Compound & Space group & Method & Bulk modulus [GPa] \\
\hline
Ag2AlF5 & Immm & PET-MAD-S 1.6 (machine-learned potential) & 74 \\